DFT results

Fe2Ga in P-3m1
functional: r2SCAN
largest atom-resolved magnetic moment: 2.62 μB
magnetic polarization J: 1.57 T
magnitude of the spin polarisation of the Fermi-level density of states: 21 %
ferromagnetic stabilization energy relative to the lowest competing magnetic order: 116 meV per magnetic atom

RbFeO3 in Pnma
functional: r2SCAN+U
largest atom-resolved magnetic moment: 2.21 μB
magnetic polarization J: 0.00 T
ferromagnetic stabilization energy relative to the lowest competing magnetic order: -45 meV per magnetic atom

Ni2Sc2O7 in Fd-3m
functional: r2SCAN
modulus of elasticity in shear: 138 GPa
Young's modulus: 347 GPa

orthorhombic CsCuS in Pnma, No. 62
functional: r2SCAN+rVV10
formation energy per atom: -0.9 eV atom⁻¹

Ba3Nb2O7(O2) in Cm, (20-1) surface
functional: r2SCAN
remark: perhaps lowered by a distortion
γ_surf: 0.6 J m-2

CsBaBiTeO6 in P4/nmm
functional: r2SCAN
volume: 16 Å3/atom

rhombohedral La₂Ni₂Se in R-3m, No. 166
functional: r2SCAN
compression modulus: 78 GPa

orthorhombic Mg₂Zn₇InSbTeO₁₆ in C222₁, No. 20, Li incorporated on the Zn sublattice
functional: r2SCAN, against HSE06's band edges
acceptor ionisation energy (EA − EV): 1.21 eV
depth of the deepest CTL from the closest band edge: 1.21 eV

tetragonal Cs₂Ba₃Mo₃Re₂O₂₀ in I-4, No. 82
functional: r2SCAN
volume: 19 Å3/atom

BaSn2Bi in P4/mmm, (111) surface
functional: r2SCAN+rVV10
γ_surf: 0.3 J m-2

monoclinic Cd₁₄GeSe₁₆ in Cm, No. 8
functional: r2SCAN+rVV10
compression modulus: 43 GPa

monoclinic PbTi₄Ge₆MoF₃₂ in Pm, No. 6
functional: r2SCAN+U+rVV10
remark: the magnetic order is undecided
largest atom-resolved magnetic moment: 2.23 μB
magnetic polarization J: 0.07 T
ferromagnetic stabilization energy relative to the lowest competing magnetic order: 0.0 meV per magnetic atom

orthorhombic YNiWO₆ in Pna2₁, No. 33, element: O
functional: r2SCAN+U
surface oxygen vacancy formation energy: 0.14 eV

rhombohedral Ni₆V₂O₉ in R-3, No. 148
functional: HSE06
remark: the magnetic order is undecided
largest atom-resolved magnetic moment: 1.68 μB
magnetic polarization J: 0.29 T
ferromagnetic stabilization energy relative to the lowest competing magnetic order: -38 meV per magnetic atom

monoclinic Cr₂TiO₅ in C2/c, No. 15
functional: r2SCAN+U
magnetization M: 0.0 μB per atom

trigonal Ba₄Ag₂As₂SeS in P-3m1, No. 164, (11-28) slab
functional: r2SCAN+rVV10
γ_surf: 0.7 J m-2